Calculated properties

crystal & symmetry & case & method & size of cubic forces relative to harmonic forces in per cent for classical thermal motion & Γ$_{4ph}$ as a percentage of Γ$_{total}$ for heat-carrying phonons & percentage contribution of tunneling to thermal conductivity \\
\hline
Mg3ZnO4 & P4/mmm & at 300 K & r2SCAN meta-GGA & 13 & 8 & 3 \\
perovskite copper selenite & Pnma & calculated at 300 K & r2SCAN meta-GGA & 16 & 6 & 6 \\
β-rhenium tetrachloride & P2/c & calculated at 300 K & r²SCAN+rVV10 & 16 & 17 & 9 \\
YAl3O6 & C2/c & at 600 K & r2SCAN meta-GGA & 18 & 7 & 23 \\
Yb2Sn2O7 & Fd-3m & at 600 K & r2SCAN meta-GGA & 20 & 12 & 26 \\
C14 Co$_2$Ta & P6$_3$/mmc & calculated at 600 K & r2SCAN meta-GGA & 18 & 14 & 7 \\
MgAl2TeSe3 & P1 & at 600 K & r²SCAN+rVV10 & 26 & 14 & 3 \\
BaN2Ti & No. 129 & at 600 kelvin & r2SCAN meta-GGA & 20 & 10 & 6 \\
NdAlGe2O7 & P21/c & at 600 K & r2SCAN meta-GGA & 20 & 10 & 21 \\
Cr2O(PO4) & C2/c & at 600 K & r²SCAN+U & 20 & 33 & 23 \\
CaZrS$_3$ (calcium zirconium sulfide) & Pnma & calculated at 300 K & r2SCAN meta-GGA & 17 & 8 & 12 \\
SC16 gallium arsenide & - & calculated at 300 K & r2SCAN meta-GGA & 17 & 6 & 2 \\
CrMn$_2$SbO$_6$ & P2$_1$/c & calculated at 600 K & r²SCAN+U & 21 & 31 & 36 \\
Cs$_3$Ta(O$_2$)$_4$ (cesium tetraperoxotantalate) & I$\bar{4}$2m & calculated at 300 K & r2SCAN meta-GGA & 20 & 21 & 29 \\
Gd$_3$ONSe$_2$ & C2/m & calculated at 300 K & r2SCAN meta-GGA & 15 & 11 & 4 \\
BaYCuS3 & Cmcm & at 300 K & r2SCAN meta-GGA & 19 & 13 & 6 \\
FrLaF4 & Pnma & at 300 K & r2SCAN meta-GGA & 20 & 8 & 16 \\
NaGdSe2 & R-3m & at 300 K & r²SCAN+rVV10 & 20 & 12 & 3 \\
Sr7Hf(BO3)6 & R-3 & at 300 K & r2SCAN meta-GGA & 14 & 22 & 42 \\
cubic RbNiF3 & Pm-3m & at 300 K & r²SCAN+U & 25 & 10 & 5 \\
Sn$_2$Cr$_7$Ga$_2$Zn$_2$Ba$_2$O$_{22}$ & P$\bar{3}$m1 & calculated at 300 K & r²SCAN+U & 15 & 5 & 7 \\
CuMg2InSe4 & Cm & at 300 K & r²SCAN+rVV10 & 23 & 17 & 2 \\
CaBa$_2$C$_6$O$_6$N$_6$ & R$\bar{3}$ & calculated at 300 K & r2SCAN meta-GGA & 11 & 11 & 13 \\
WGdO$_4$Cl & C2/m & calculated at 300 K & r2SCAN meta-GGA & 14 & 23 & 17 \\